Simulation summary

DFT (r2SCAN) gives Pd8Si2Te [C2/m, #12] an electron occupation of the 5p subshell per tellurium atom of 4.0 and a centroid of the occupied Te 5p PDOS (EF = 0) of -4.82 eV. DFT (r2SCAN) gives RbIF8 [P4/nmm, #129] a mean net atomic charge of Rb from Bader analysis of 0.95 e, a mean net atomic charge of I from Bader analysis of 4.02 e and a mean net atomic charge of F from Bader analysis of -0.62 e.